Calculated properties

Formula; Space group; Case; Functional; Remark; Result
zinc blende SiGe; -; point defect Co(Si), alloy with ordered site occupancies, energetically preferred defect structure taken separately for each charge; HSE; not checked against measurements; "Fermi level above EV at which the stable charge state changes between -1 and -2, for a hydrostatic volume change of -1.5% 0.607 eV; Fermi level above EV at which the stable charge state changes between -1 and -2, for a hydrostatic volume change of +1.5% 0.583 eV; ε(-1/-2) − E_VBM at -2% (001) biaxial strain, lowest-energy orientation 0.619 eV; ε(-1/-2) − E_VBM at +2% (001) biaxial strain, lowest-energy orientation 0.533 eV; thermodynamic transition level (-1/-2) relative to the valence band maximum, uniaxial stress along [110] giving -1% strain, energetically preferred orientation 0.596 eV; thermodynamic transition level (-1/-2) relative to the valence band maximum, uniaxial stress along [110] giving +1% strain, energetically preferred orientation 0.581 eV"
corundum (Al₂O₃); -; point defect Coᵢ, lowest-energy structure taken separately for each charge; HSE; not checked against measurements; "E(2+/3+) - E_VBM 2.06 eV; pressure coefficient of ε(+3/+2) − EV -2 meV/GPa; d[EC − ε(+3/+2)]/dP 53 meV/GPa"
decomposition of surface-bound MoO(OH)Cl₂ to surface-bound MoO₂Cl₂ and hydrogen adatom on Mo(111); -; -; r2SCAN+rVV10//rev-vdW-DF2; the same calculation in rev-vdW-DF2 missed its lab check; Ea from the adsorbed reactant 1.02 eV
amorphous In-Zn oxide (In:Zn = 1:2); -; "O atom (bonded to 3 In and 1 Zn; 3.21 Å from the defect) at an O vacancy holding two H (charge 0; as two H on metals; the missing O was bonded to 4 In; nearest metals In at 2.3 Å, In at 2.6 Å, In at 2.6 Å, In at 2.8 Å and Zn at 3.0 Å)"; r²SCAN; "such values missed their lab check; a learned potential made the glass"; "¹⁷O quadrupole coupling constant (C_Q) 2.57 MHz; ηQ 0.05"
an isolated pair of neutral Se and Ba atoms; -; lowest electronic state found, spin-unrestricted; scalar-relativistic CCSD(T); unlike r2SCAN's; Nα − Nβ at R = 1.4 Å 0.00
isolated neutral V–Ni atom pair; -; energies in the center-of-mass system, collision at zero impact parameter, lowest state found; scalar-relativistic r2SCAN; not checked against measurements; "internuclear separation at closest approach for E = 1000 eV 0.514 Å; internuclear separation at closest approach for E = 3000 eV 0.3543 Å"
amorphous InGaO_x (In/Ga = 3/1); -; "H atom (of a hydroxyl; nearest O at 0.980 and 2.12 Å; its O has Ga at 1.93 Å (which has 4 O), In at 2.23 Å (6 O)) at interstitial H (charge +1; as a hydroxyl; nearest metals Ga at 2.5 Å, In at 2.7 Å, Ga at 2.9 Å, Ga at 3.2 Å and In at 3.2 Å)"; HSE06 on r2SCAN geometries; "such values missed their lab check, which had only other elements; a learned potential made the glass"; "²H QCC (C_Q) 0.253 MHz; ηQ 0.05"
quartz (SiO₂); No. 154; Mg(Si)-N(O), charge 0, spin 1/2, about C1 symmetry, nucleus: O with 1 Si at 1.56 Å and 1 Mg at 1.85 Å, 2.85 Å from the atom with the most spin; HSE; -; "isotropic hyperfine interaction with the oxygen-17 nucleus -3.21 MHz; ¹⁷O dipolar hyperfine coupling T (A∥ = a_iso + 2T) -2.93 MHz; ¹⁷O quadrupole coupling constant -2.42 MHz; quadrupolar asymmetry parameter ηQ 0.48; local spin population from Voronoi analysis 0.015 electrons; spin-up minus spin-down s occupation in the atom's PAW sphere 0.001 electrons"
gas-phase DEA reaction GeOF₂ + e⁻ → GeF₂⁻ + O; -; -; ωB97M-V//ωB97X-D3(BJ); not checked against measurements; thermochemical threshold Eth(0 K) 2.02 eV
InP (space group F-43m) doped with 6.1×10²⁰ cm⁻³ Si occupying 3.12% of the In sublattice; -; ordered neutral dopants, r2SCAN+rVV10 lattice parameters of the pristine host, spin-orbit coupling neglected; TASK on r2SCAN geometries; the same calculation in HSE06 missed its lab check; calculated ΔEg on doping (host-like band edges) -0.100 eV
amorphous InGaZnO_x (In/Ga/Zn molar ratio 2/1/1); -; "Zn atom (bonded to 3 O; 3.80 Å from the defect) at an O vacancy holding one H (charge +1; as H on metal; the missing O was bonded to 1 In, 1 Ga and 1 Zn; nearest metals Ga at 1.8 Å, In at 2.3 Å, Zn at 2.6 Å, Ga at 3.3 Å and Zn at 3.5 Å)"; HSE06 on r2SCAN geometries; "such values missed their lab check; a learned potential made the glass"; electric quadrupole interaction constant C_Q(⁶⁷Zn) 53.6 MHz
R3m InGaZnO₄ with 11.1% of the In atoms replaced by Lu (1.4×10²¹ cm⁻³); -; Ga and Zn on separate crystal planes, periodically arranged neutral dopants, cell fixed to the undoped r2SCAN one, spin-orbit interaction omitted; HSE06 on r2SCAN geometries; not checked against measurements; "doped-to-undoped conduction band velocity ratio at the filling level for one electron per dopant, corrected for supercell band folding 0.99; unfolded conduction-band spectral weight at the Fermi level expected for one electron per dopant 98 %; Lu character of the conduction band at the Fermi level corresponding to one electron per dopant 0.9 %; wavefunction weight of the undoped conduction band on the replaced atom, at the nominal Fermi level for one electron per impurity atom 2.9 %"
thermal ALD of Ru on Ru(0001) from RuO4, then HI, then H2; -; doses: 10 Pa for 2 s then 100 Pa for 10 s then 100 Pa for 10 s, with 5 s purges; a mean-field microkinetic model on r2SCAN+rVV10//rev-vdW-DF2 (worse than guessing on published processes); "this model missed its lab check; self-limited growth"; "net growth per cycle of ruthenium at a deposition temperature of 100 °C 0.65 atoms/nm²; net growth per cycle of ruthenium at a deposition temperature of 200 °C 1.7 atoms/nm²; net growth per cycle of ruthenium at a deposition temperature of 300 °C 2.6 atoms/nm²; net growth per cycle of ruthenium at a deposition temperature of 400 °C 3.2 atoms/nm²"
hydroxylated monoclinic ZrO₂ (1̄11) surface with a bridging OH density of 4.5 nm⁻²; -; "reaction O-[C3H9Si]* + HfCl4 → O-HfCl3* + [C3H9Si]Cl at a full inhibitor layer of (dimethylamino)trimethylsilane (bound by SiMe3(NMe2) + H* → SiC3H9* + C2H7N; 3.0 per nm²), less one molecule per cell,, 1.33 nm² periodic slab, gas held at 10 Pa"; transition-state theory on rev-vdW-DF2//r2SCAN+rVV10; "not checked against measurements; with estimated vibrations"; "log10 of the net rate per site in s⁻¹ at 150 °C, for this reaction in the absence of competing ones -1.4; log10 of the net rate per site in s⁻¹ at 250 °C, for this reaction in the absence of competing ones 1.4; log10 of the net rate per site in s⁻¹ at 350 °C, for this reaction in the absence of competing ones 2.9"
isolated neutral Zn–Cs atom pair; -; state: lowest found, energy reference: free atoms; scalar-relativistic MP2; not checked against measurements; "potential energy of interaction with the atoms 2.8 Å apart 0.877 eV; potential energy of interaction with the atoms 3 Å apart 0.506 eV; potential energy of interaction with the atoms 3.25 Å apart 0.234 eV; potential energy of interaction with the atoms 3.5 Å apart 0.090 eV; potential energy of interaction with the atoms 3.75 Å apart 0.019 eV"
oxidative attack of aqueous H₂O₂, together with NH₃, on the Si–Ge bond of the SiGe model cluster SiH₂(GeH₃)-GeH₃; -; 3 more explicit waters, c(etchant) = 1 mol/L, etchant preassembled, oxidation in multiple steps; r2SCAN-D4/SMD//B3LYP-D4; "this method missed its lab check; ωB97M-V's barriers for Ge and SiGe are far above those from measured etch rates"; "Gibbs free energy barrier at 25 °C (largest rise from the reactants or any preceding minimum) 55.4 kJ/mol; log₁₀(k_TST/s⁻¹) per bond (25 °C, [preassociated etchant] = 1 M) 3.1"
isolated neutral Mg–Zr atom pair; -; screened-to-unscreened ratio of the internuclear potential, for the lowest state found; scalar-relativistic r2SCAN; not checked against measurements; "interatomic screening function at 0.2 Å separation 0.262; interatomic screening function at 0.25 Å separation 0.203; interatomic screening function at 0.3 Å separation 0.159; interatomic screening function at 0.35 Å separation 0.127; interatomic screening function at 0.4 Å separation 0.104; interatomic screening function at 0.45 Å separation 0.0861"
substrate-free HfO₂ film with a thickness of 2 cation layers, cut parallel to the (001) plane of the polar Pca21 crystal; -; polarized along c, with OH⁻ and H⁺ bound to the positive and negative surfaces respectively, each at a coverage of 1 per 26 Å²; r2SCAN+rVV10; not checked against measurements; "average cation–OH bond length for 2-fold coordinated OH on the negative polar surface 2.18 Å; mean net charge from Bader analysis of OH with 2 cation neighbours on the polarisation's negative face -0.67 e"
gaseous Co(SiH3); -; name: (silyl)cobalt; ωB97M-V//ωB97X-D3(BJ); a ground state's spin is unsure; "Co 4s contribution to the orbital occupied by the extra electron at the optimized anion geometry 51 %; Si 3p contribution to the orbital occupied by the extra electron at the optimized anion geometry 13 %; Si 3s contribution to the orbital occupied by the extra electron at the optimized anion geometry 9 %; fraction of the relaxed anion's excess-electron orbital outside the occupied free-atom shells 24 %; r_rms of the extra electron's orbital in the relaxed anion 2.6 Å"
gaseous GeF4(NCMe); -; name: (acetonitrile)tetrafluorogermanium; ωB97M-V//ωB97X-D3(BJ); -; cation relaxation energy, E(relaxed) − E(at neutral geometry), for a cation in loosely bound fragments -1.47 eV
H_i defect in amorphous In-Ga-Zn oxide, cation ratio In:Ga:Zn = 2:1:2; -; q = -1, H–Zn = 1.83 Å, H–In = 1.88 Å, nearest O at 2.54 Å from H; r²SCAN; "a learned potential made the glass; this method's wavenumbers just missed their lab check"; "maximum harmonic vibrational wavenumber of H 1378 cm⁻¹; Bader net charge on hydrogen -0.43 e"
TiSi; Pnma; randomly placed Ti vacancies, 12.0 per 100 lattice sites, or 24% of the Ti sites, atoms at rest, averaged over directions; r2SCAN + Kubo-Greenwood on PBEsol geometries; "not checked against measurements; may be somewhat high, as the method gives the perfect crystal a resistivity too; the host has few or slow carriers, so it may be off severalfold"; "ρ0 206 μΩ cm; residual resistivity per unit defect concentration 17 μΩ cm per % of sites"
supported Sb_5 cluster on bare GaN(101̄0); -; most stable configuration found, no reaction with the surface; GGA-PBEsol; "the same calculation in r2SCAN+rVV10 missed its lab check; a larger cell may hold a lower, longer shape"; "Eb = [n E_adatom/slab − E_cluster/slab − (n − 1) E_slab]/n 1.11 eV; detachment energy of one atom to an isolated adatom 1.22 eV; cohesive energy per atom of the adsorbed cluster, including its bonding to the surface, vs. free atoms (positive = bound) 3.53 eV; energy to split into supported clusters of 3 and 2 atoms 1.45 eV"
adlayer of tmeda on Ni/Si-terminated NiSi(010) (axes b < a < c); -; 1.73 nm² cell, tmeda: tetramethylethylenediamine; optB88-vdW//rev-vdW-DF2; not checked against measurements; "coverage-averaged adsorption energy at 0.6/nm², per adsorbate, negative when stable -1.94 eV; coverage-averaged adsorption energy at 1.2/nm², per adsorbate, negative when stable -1.66 eV; coverage-averaged adsorption energy at 1.7/nm², per adsorbate, negative when stable -1.49 eV; coverage-averaged adsorption energy at 2.3/nm², per adsorbate, negative when stable -1.28 eV"